Simulation summary

Within rev-vdW-DF2, the transition state for inward diffusion of O at CoAl(110) with mixed Al/Co termination (O overlayer of 4.4 nm⁻² (3/cell), least-bound adatom between its lowest-energy sites at depth ≤ 2.15 Å and at 2.15–4.3 Å, the rest remaining on the surface) is found to have an O local-mode frequency, lower of two normal to the migration path, host frozen of 316 cm⁻¹ and a wavenumber ν̃ of the higher of two localised O modes across the path in a static lattice of 704 cm⁻¹.
an excess oxygen atom in a-Hf₄₁Si₁₁N₄₈ (one supercell, lowest-energy site, Hf at 2.13, 2.18, 2.21, 2.34 and 2.35 Å) was studied in r2SCAN (remark: a learned potential made the glass), where its O vib. freq. (lowest of 3, fixed host) equals 419 cm⁻¹, its O local vibrational mode (LVM) frequency (middle of three, fixed host) equals 499 cm⁻¹ and its ν_max of the three O modes (host fixed) equals 512 cm⁻¹.
atomic O on the Ru/Si-terminated CsCl-type RuSi(110) surface (O adlayer at 9.6 at./nm² (7 at./cell), energetically preferred site of the most weakly held atom, rest of the layer still on the surface) was studied in rev-vdW-DF2 (remark: the layer reconstructs the surface, and other reconstructions may be lower; metastable, as a structure with another adatom moved lies lower), where its frozen-host frequency of the lowest-lying of the three vibrational modes of the oxygen atom equals 299 cm⁻¹, its median of the three oxygen vibration frequencies in the rigid-lattice approximation equals 481 cm⁻¹ and its O local vibrational mode (LVM) frequency, highest of three, host frozen equals 738 cm⁻¹.
the transition state for inward diffusion of O at NiSi(010) with mixed Ni/Si termination (axes b < a < c, the most weakly bound atom of an adsorbed layer of 10.4 O atoms/nm² (6 per cell), with the others left on the surface, between its most stable site up to 2.15 Å deep and that 2.15 to 4.3 Å deep) was studied in rev-vdW-DF2, where its O local-mode frequency, lower of two normal to the migration path, host frozen equals 492 cm⁻¹ and its wavenumber ν̃ of the higher of two localised O modes across the path in a static lattice equals 669 cm⁻¹.
Within rev-vdW-DF2, the transition state for diffusion of O into the Ru(10-10) surface (the most weakly bound atom of an adsorbed layer of 14.4 O atoms/nm² (10 per cell), with the others left on the surface, between its most stable site on the surface and that up to 2.15 Å deep) is found to have an O local-mode frequency, lower of two normal to the migration path, host frozen of 504 cm⁻¹ and a wavenumber ν̃ of the higher of two localised O modes across the path in a static lattice of 609 cm⁻¹.